DFT results

Calculations on the 36 Ga atoms in a-Ga-Zn-O (cation ratio Ga:Zn = 1:1) (defect-free, quenched sample 6) with r²SCAN (remark: not checked against measurements; a learned potential made the glass) yield a mean initial-state 1s binding energy of the 32 Ga atoms bound to 4 O minus that of all Ga atoms of 0.02 eV and a mean initial-state 1s binding energy of the 4 Ga atoms bound to 5 O minus that of all Ga atoms of -0.18 eV.